DFT results

At the r2SCAN+rVV10 level, one Se atom on free-standing graphene with a four-atom hole (one C and its three neighbours) (at its landing site) shows a max. harmonic vib. freq. of the guest (frozen host) of 311 cm⁻¹, a guest harmonic frequency ω (mode 2 in descending order, sheet held rigid) of 295 cm⁻¹ and a 3rd highest guest harmonic frequency in the rigid-membrane approximation of 110 cm⁻¹.